{"formula": "InSnTe", "sg": "#166", "xc": "r2SCAN+rVV10", "energy above hull [meV/atom]": 16, "cohesive energy [eV/atom]": 3.15, "density [g/cm³]": 5.58, "formation energy with spin-orbit coupling [eV/atom]": -0.275}
{"formula": "AgFe(SeO4)2", "sg": "C2/m", "xc": "r2SCAN+U", "energy above hull [meV/atom]": 0.0, "density [g/cm³]": 4.53}
{"formula": "Cu2GaBS4", "sg": "#82", "xc": "r2SCAN meta-GGA", "energy above hull [meV/atom]": 9, "cohesive energy [eV/atom]": 4.15, "density [g/cm³]": 4.29}
{"formula": "Ca2Bi2O2S3", "sg": "#12", "xc": "r2SCAN meta-GGA", "energy above hull [meV/atom]": 13, "cohesive energy [eV/atom]": 4.27, "density [g/cm³]": 5.30, "formation energy with spin-orbit coupling [eV/atom]": -1.602}